compound  space group  case  functional  calculated band gap [eV]  experiment
YIr2B2  Fddd  (010) slab, 9.2 Å thick  PBEsol  0.0  -
Cd2HgZn2Se5  R3m  -  r2SCAN+D4  0.6  -
TaV3Mo2Os2  Pn-3m  -  r2SCAN  0.0  -
Nb4GaGe  P4/mcc  -  HSE06  0.0  -
TaSn2S6  C2/m  isolated sheet, layer count 1  r2SCAN  0.0  -
NaMgSb  P4/nmm  (101) surface, 11.8 Å film  r2SCAN+D4  0.9  -
La2Rh2In  P4/mbm  (100) slab, 11.4 Å thick  HSE12  0.0  -
RbSb  P212121  -  HSE06  1.1  band gap 0.88 eV